DFT results

[DFT (r2SCAN)] AgCuHgGeS4 in I-4, #82: volume = 21.4 A^3/atom
[DFT (r2SCAN)] Ca2Hf3O8 in C2/m, #12: separation between the STH level and the top of the valence band = 2.14 eV, stabilisation energy of the self-trapped hole relative to the delocalised hole = 0.791 eV
[DFT (r2SCAN)] La3V2N6 in I4/mmm, #139: bulk modulus B_0 = 163 GPa
[hybrid DFT (HSE06)] Pb7CdTi8O24 in Pm-3m, #221 (remark: with spin-orbit coupling): energy above the convex hull of competing phases = 76 meV/atom
[DFT (r2SCAN)] HoNiGe3 in Cmmm: calculated density = 8.32 g/cm3, energy above the convex hull of competing phases = -14 meV/atom, electronic density of states at the Fermi level N(E_F) = 0.25 per eV per atom
[r2SCAN+rVV10] Hg16Zn8CSe24 in P1, #1, spin polarization neglected: calculated density = 7.34 g/cm3, cohesive energy = 2.31 eV atom⁻¹, electronic density of states at the Fermi level N(E_F) = 0.019 per eV per atom
[DFT (r2SCAN)] L12 Pt3Zn in Pm-3m: enthalpy of formation = -0.36 eV atom⁻¹
[DFT (r2SCAN)] Ba(C2H2O4)(C2O4)·2H2O in C2/c, #15: shear modulus μ = 17 GPa, E = 42 GPa